Computed values

Crystal & Symmetry & Method & Bulk modulus B [GPa] \\
\hline
In$_5$P$_2$As$_2$Sb & No. 44 & PET-OMAD-S (machine-learned potential) & 54 \\